[PBE] Pb3Sn3S3TeSe2 in Cm: volume = 28.4 Å³/atom